Q: What does DFT-r2SCAN give for the 90° partial dislocation of Shockley type in cubic SiC (space group F-43m, no. 216) (Burgers vector 1/6⟨112⟩, line along ⟨110⟩, glide plane (111), core structure: glide set, with the single-period reconstruction, dipole array with cores 15 Å apart) (remark: not checked against measurements)?
A: The minimum Si-C bond length in the C core is 1.82 Å, the d_max(Si–C) at the C core is 1.99 Å and the d(C-C) at the C core is 1.71 Å.